Simulation summary

BeZn4S5 (No. 119)
functional: r2SCAN+rVV10
crystallographic density Dx: 3.91 g/cc
energy relative to competing phases: 21 meV/atom
cohesive energy per atom: 3.61 eV atom⁻¹

YO3H3 (No. 176), temperature: 300
functional: Boltzmann equation in PET-MAD, on a structure that the potential relaxed and DFT didn't
avg. phonon linewidth/frequency (300 K, BTE, ML potential): 69.20 %